Calculated properties

When the reaction chd* → cyclo[CH2CHCHCHCHCH]* + H* on Rh(111) precovered with 7.9 CO per nm² (1.01 nm² cell, chd: 1,3-cyclohexadiene) is calculated with optB88-vdW//rev-vdW-DF2 (remark: the same calculation in rev-vdW-DF2 missed its lab check on clean surfaces' barriers; any barrier to entering the layer is left out), the energy of the transition state relative to the gas-phase reactant is -1.40 eV.

We ran DFT-HSE06 on a C_O-La_Al pair in alpha-aluminum oxide (in its lowest form at each charge) (remark: not checked against measurements) and found that its relaxation volume (charge 0) is 22.3 Å³, its slope of the formation energy with tensile biaxial strain in the (001) plane (charge 0) is -593 meV/%, its slope of the formation energy with tensile strain under uniaxial stress along [100] (charge 0, minimum over orientations) is -318 meV/% and its slope of the formation energy with tensile strain under uniaxial stress along [100] (charge 0, maximum over orientations) is -101 meV/%.

We ran LAK ΔSCF on r2SCAN geometries on a Hf atom (bonded to 1 N at 2.04 Å and 5 O at 2.06 to 2.39 Å; bonded to the added N; 2.8 Å into the amorphous HfO2 from the electrode's outer plane) at N on O's site (1.6 Å into the amorphous HfO2 from the electrode's outer plane) in a stack of amorphous HfO2 between Ti3AlC(001) electrodes (remark: atoms' shifts narrowly missed their lab check; one small model of the interface; the stack's own moments are left out; the oxide's binding energies are probably too high) and found that its difference of the Hf 4f binding energy from that of gaseous HfF4 (the solid's counted from the Fermi level, and the gas's from the vacuum level) is -8.53 eV.

We ran PBE0-D3(BJ)//ωB97X-D3(BJ) on the gas-phase protolysis Ti(CH3O)3Br + CH3OH → Ti(CH3O)4 + HBr (remark: the same calculation in ωB97M-V missed its lab check on transition metals' reaction enthalpies) and found that its reaction enthalpy at 298 K is 38.9 kJ/mol.

When the sublimation Mg2(thd)2(dmamp)2(s) → Mg2(thd)2(dmamp)2(g) (molecular crystal, space group P-1, 1 formula unit per primitive cell) is calculated with r2SCAN-D4//rev-vdW-DF2 (remark: the same calculation in rev-vdW-DF2 missed its lab check on differences between like compounds), the sublimation enthalpy at 298 K is 145.9 kJ/mol.

When SiH3CH3 adsorbed on Co/Si-terminated CoSi(100) precovered with 1.9 (EtCp) per nm² (1.56 nm² cell) is calculated with rev-vdW-DF2 (remark: this method missed its lab check on clean surfaces; it may split as it lands), the adsorption energy (negative if bound) is -1.16 eV.

We ran DFT-HSE06 on a Sn_Hf-Cu_i pair in baddeleyite-type hafnia (charge 0, spin 1/2, about C1 symmetry, nucleus: O with 1 Cu at 2.03 Å and 3 Hf at 2.12 to 2.18 Å, 2.58 Å from the atom with the most spin) (remark: this charge is never the stable one) and found that its isotropic ¹⁷O hyperfine coupling a is -104 MHz, its axial ¹⁷O hyperfine coupling b (A∥ = a + 2b) is -13.0 MHz, its quadrupole coupling eQVzz/h of ¹⁷O is -2.33 MHz, its field-gradient asymmetry η is 0.51, its net spin on the atom (in its Voronoi cell) is 0.094 electrons and its net s spin on the atom (in its PAW sphere) is 0.012 electrons.

We ran rev-vdW-DF2 on the reaction Ir(CH2CHCH2)3* → Ir(CH2CHCH2)2* + CH2CHCH2* on Ir(111) precovered with 3.7 NH per nm² (1.61 nm² cell) (remark: this method missed its lab check on clean surfaces' barriers; counts from the reactant's rearranged layer; the top may be too high, as its layer is in a higher form than the reactant's; the search may have missed a lower arrangement of the layer; any barrier to entering the layer is left out; DFT didn't follow the whole path; the saddle is mainly another motion than the bond's breaking) and found that its energy of the transition state relative to the gas-phase reactant is 0.10 eV.

We ran DFT-HSE06 on wurtzite GaN with Ca on 8.33% of the cation sites and Nb on 4.17% of the cation sites (stress-free, one quasi-random Ga42Ca4Nb2N48 cell) (remark: the same calculation in r2SCAN+rVV10 missed its lab check) and found that its optical permittivity perpendicular to c is 5.28 and its optical permittivity along c is 5.41.

When the band of the umbrella of CH3 bonded to N (one mode per cell) at the reacting site after the step SiMe3(NMe2) → SiMe3* + NMe2* on Au(111) with no preadsorbed species (1.2 nm² cell) is calculated with rev-vdW-DF2 (remark: not checked against measurements; the real surface's full reconstruction is left out; the product may have lower forms), the infrared intensity (per cell, field normal to the surface) is 0.0 km/mol.

When the reaction Si-O + H2S → Si-SH + H-O of one molecule with one Si-O bond in organosilicate glass (SiCOH) with one methyl group to each Si (modelled as Si22C22O33H66) (at one 1.62 Å bond picked as typical, with the attacked Si bonded to 3 O and 1 C, and the leaving O to 2 Si at an angle of 148° to the bond, before the molecule comes) is calculated with r2SCAN+rVV10 (remark: the glass is a bond-switching model), the Bader charge of the attacked Si is 3.16 e and the Bader charge of the leaving O is -1.64 e.

We ran PBEsol on HSE06 geometries on a N_O-Sr_Hf pair in HZO (HfZrO4) (Pc) (polar orthorhombic phase, Hf and Zr in alternate (001) planes, charge 0, spin 1/2, on the O site with 2 Hf and 1 Zr at a mean 2.11 Å, about C1 symmetry, nucleus: N with 1 O at 1.38 Å, 1 Hf at 2.17 Å, 1 Zr at 2.19 Å and 1 Sr at 2.70 Å, part of the defect and with the most spin) and found that its isotropic ¹⁴N hyperfine coupling a is 17.4 MHz, its axial ¹⁴N hyperfine coupling b (A∥ = a + 2b) is 34.7 MHz, its quadrupole coupling eQVzz/h of ¹⁴N is -6.08 MHz and its net spin on the atom (in its Voronoi cell) is 0.670 electrons.

When a Ca_Ga-Mn_Ga pair in gallium nitride (GaN) (charge +1, spin 1, about Cs symmetry, nucleus: Ga with 4 N at 1.92 to 2.02 Å, 3.17 Å from the atom with the most spin, mean of 2 alike) is calculated with r2SCAN on HSE06 geometries, the quadrupole coupling eQVzz/h of ⁶⁹Ga is 22.2 MHz and the net spin on the atom (in its Voronoi cell) is 0.009 electrons.

When an O atom (bonded to 1 In and 2 Ga; 3.07 Å from the defect) (the lower in coupling of 2 such) at interstitial H (charge -1; as H on metal; nearest metals Ga at 1.5 Å, In at 2.3 Å, Ga at 3.2 Å, In at 3.3 Å and Ga at 3.3 Å) in amorphous oxide of In and Ga in the atomic ratio 1:1 is calculated with LAK on r2SCAN geometries (remark: such values missed their lab check; a learned potential made the glass; usually not the lowest form at this charge), the quadrupole coupling C_Q of ¹⁷O is 4.40 MHz.

We ran transition-state theory on rev-vdW-DF2//r2SCAN+rVV10 on the reaction SiH2Cl* → SiH2* + Cl* (decomposition of an adsorbed fragment; the group's Cl moves to a surface Si atom that is three or more bonds from its site, and its Si atom bonds to a surface Si atom that is two bonds from its site) at the two atoms of one dimer (Si-SiH2Cl and Si-Cl) on otherwise clean Si(001)-2x1 strained in plane by +3.0% (2.51 nm² cell) (remark: r2SCAN+rVV10 missed its lab check on barriers; a bare dimer is flat rather than buckled in some state; on this stretched face a flat dimer may be lower; the path was followed in a higher electronic state; the reference surface relaxed to a lower form) and found that its log10 of the rate constant of crossing the barrier in s⁻¹ (400 °C) is 7.0, its log10 of the rate constant of crossing the barrier in s⁻¹ (600 °C) is 8.2, its log10 of the rate constant of crossing the barrier in s⁻¹ (800 °C) is 8.9 and its log10 of the rate constant of crossing the barrier in s⁻¹ (1000 °C) is 9.4.

When the surface reaction H2O_ads → OH_ads + H_ads on Mo(321) with 2.7 × 10¹⁴ cm⁻² of preadsorbed CH2CHCH2 (1.11 nm² cell) is calculated with optB88-vdW//rev-vdW-DF2 (remark: the same calculation in rev-vdW-DF2 missed its lab check on clean surfaces' barriers; any barrier to entering the layer is left out), the energy of the transition state relative to the gas-phase reactant is -0.30 eV.

When an N atom (bonded to 6 Ti at 2.05 to 2.11 Å; 3.0 Å from the defect's centre; 1.1 Å into the electrode from the electrode's outer plane that the polarization points towards) at F on N's site (1.0 Å into the electrode from the electrode's outer plane that the polarization points towards) in a stack of orthorhombic Hf0.5Zr0.5O2 capacitor with TiN(111) electrodes and an excess of 5.6 oxygen atoms per nm² is calculated with DFT-r2SCAN (remark: one small model of the interface; the oxide has a head-to-head domain wall), the Bader charge of N (ground state) is -1.95 e.

When a •Si≡O_3 centre near the polar-face 4H-SiC/SiO2 interface (4.6 Å into the amorphous SiO2 from interface 1, the Si face, (0001), of 4H-SiC against SiO2, total charge 0, reaction: Si• + H2S → Si-SH + H) is calculated with DFT-r2SCAN (remark: one path at one site in one model; only H's modes are counted; not checked against measurements), the zero-point correction to the forward barrier (with hydrogen) is -0.181 eV, the zero-point correction to the forward barrier (with deuterium) is -0.128 eV, the zero-point correction to the reverse barrier (with hydrogen) is -0.001 eV, the zero-point correction to the reverse barrier (with deuterium) is -0.001 eV, the zero-point correction to the reaction energy (with hydrogen) is -0.180 eV and the zero-point correction to the reaction energy (with deuterium) is -0.127 eV.

When (Mg, W) co-doped SrZrO3 perovskite (1 Mg and 1 W on Zr sites per 8 f.u.) (lowest arrangement found, stress-free, space group P-1, pseudocubic axes a ≤ b ≤ c, single domain at 0 K and fixed strain) is calculated with DFT (LDA) (remark: not checked against measurements), the permittivity between fields of ±1 MV/cm (along b) is 38.8, the polarization induced by 1 MV/cm (along b) is 3.35 μC/cm² and the energy density stored at 1 MV/cm (along b) is 1.69 J/cm³.

We ran TASK on near-interfacial H_i defect in an a-ZrO2/a-Al2O3 stack (5.8 Å into the amorphous ZrO2 from interface 2, bonded to 1 O at charge +1, bonded to 2 Zr at charge -1) (remark: one site in one model; the H stays a proton, with its electrons on the stack's own atoms; its depth differs with its charge; the same calculation in HSE06 missed its lab check) and found that its effective correlation energy U (charge 0) is -2.36 eV.

When the gas-phase dissociative electron attachment e⁻ + MoEtCl4 → MoCl4 + C2H5⁻ is calculated with CCSD(T)//ωB97X-D3(BJ) (remark: not checked against measurements; some of this molecule's thresholds have a large triples correction), the thermochemical threshold energy at 0 K is 1.30 eV.

When the reaction Ru(CH3)Cp(CO)2* → RuCp(CO)2* + CH3* on Ru(0001) precovered with 10.1 H per nm² (1.59 nm² cell) is calculated with harmonic transition-state theory on RPBE//rev-vdW-DF2 (remark: the search may have missed a lower arrangement of the layer; may be too fast, as any rise to the separated fragments isn't counted), the log10 of the forward rate constant in s⁻¹ (200 °C) is 8.4, the log10 of the forward rate constant in s⁻¹ (300 °C) is 9.2, the log10 of the forward rate constant in s⁻¹ (400 °C) is 9.8 and the log10 of the reaction probability per collision from the gas (300 °C, if the layer doesn't block it) is -10.2.

When La migration by the vacancy mechanism in Ru2Al3 (I4/mmm) (on Al's site, paired with a vacancy of Al) is calculated with PBEsol on r2SCAN geometries (remark: the same calculation in r2SCAN missed its lab check), the activation energy of diffusion at a fixed vacancy concentration is 0.94 eV.

When the cleavage of the Ge–Ge bond in Ge(GeH3)(OH)2-GeH3 (Ge cluster model) by F⁻ in aqueous solution (no further explicit waters, etchant at 1 mol/L, associative path) is calculated with ωB97M-V/C-PCM//B3LYP-D4 (remark: this method missed its lab check; the change with temperature is unreliable; with so few waters the barrier may be far off; ωB97M-V's barriers for Ge and SiGe are far above those from measured etch rates), the log10 of the Eyring rate per bond in s⁻¹ (80 °C, 1 mol/L of etchant) is 2.0.